Calculated properties

- 2H-MoS$_2$ (space group #194), neutral S$_{\mathrm{Mo}}$, under +1% of biaxial strain in the (0001) plane, 24-atom cell, S-rich: r2SCAN+rVV10 (remark: doubtful: it includes the strain energy of another functional's geometry) formation enthalpy 3.09 eV
- TaNb$_2$Ru$_9$ (space group #123), neutral V$_{\mathrm{Ru}}$ (site 3 of 4), 24-atom cell, from the pure elements: DFT (PBE) formation enthalpy 2.40 eV
- GeSi$_{11}$ (space group #25), neutral V$_{\mathrm{Si}}$ (site 6 of 7), 24-atom cell, Ge-rich: DFT (r2SCAN) formation enthalpy 3.90 eV
- WN (space group #156), neutral V$_{\mathrm{N}}$, under +1% of biaxial strain in the (0001) plane, 36-atom cell, W-rich: DFT (PBEsol) formation enthalpy -0.56 eV
- GeSSe, neutral V$_{\mathrm{Se}}$ in a sheet, under -1% of biaxial strain in its plane, 36-atom cell, from the pure elements: DFT (LDA) formation enthalpy 0.06 eV
- Na$_2$AgCuO$_4$ (space group #6), neutral Cu$_{\mathrm{Ag}}$, under +0.5% of biaxial strain in the (100) plane (on the ordered crystal's own axes), 32-atom cell, from the pure elements: DFT (PBE) (remark: doubtful) formation enthalpy -1.30 eV
- Cs2PtI6 (space group Fm-3m), neutral Cs vacancy, 36-atom cell, from the pure elements: DFT (PBEsol) formation enthalpy 4.11 eV
- Ga$_2$Te$_5$ (space group #87), neutral V$_{\mathrm{Te}}$ (3-fold site), 28-atom cell, Te-rich: PBE+D3 (remark: doubtful: it includes the strain energy of another functional's geometry) formation enthalpy 2.08 eV
- Co$_2$NiSi$_6$ (space group #164), neutral V$_{\mathrm{Co}}$, 36-atom cell, from the pure elements: MACE-MPA-0 (machine-learned potential) formation enthalpy 2.71 eV
- SnSi$_4$Ge$_5$ (space group #82), neutral H$_{\mathrm{i}}$, 40-atom cell, from the pure elements: PET-OMAD-S (machine-learned potential) formation enthalpy 0.92 eV
- ScV$_2$N$_2$Br (space group #187), neutral v$_{\mathrm{N}}$, 24-atom cell, from the pure elements: DFT (PBEsol) formation enthalpy 3.73 eV
- InGaTe$_2$ (space group #187), neutral V$_{\mathrm{Ga}}$, 32-atom cell, from the pure elements: PBE+D3(BJ) (remark: doubtful) formation enthalpy 1.89 eV
- RhIrO$_4$ (space group #65), neutral V$_{\mathrm{O}}$ (next to 2 Ir and 1 Rh), 24-atom cell, from the pure elements: SevenNet-0 (machine-learned potential) formation enthalpy 2.66 eV
- CrTiZrN3 (space group P3m1), neutral N vacancy (next to 3 Ti and 3 Zr), 24-atom cell, from the pure elements: DFT (PBE) formation enthalpy 2.82 eV
- GeAsSe, neutral V$_{\mathrm{Ge}}$ (site 1 of 2) in a sheet, 24-atom cell, from the pure elements: PBE+D3(BJ) (remark: doubtful: it includes the strain energy of another functional's geometry) formation enthalpy 2.23 eV
- Cs$_2$Se (space group #62), neutral Se$_{\mathrm{i}}$, 24-atom cell, Cs-rich: PBE+D3(BJ) (remark: doubtful: it includes the strain energy of another functional's geometry) formation enthalpy 3.29 eV